{"formula": "gaseous CCl2Br2⁺", "case": "doublet, rearranged, cation of: dibromodichloromethane", "xc": "ωB97X-D3(BJ)", "remark": "the ion is at best metastable", "C-Cl distance (min.) [Å]": 1.704, "C-Br distance (min.) [Å]": 1.966}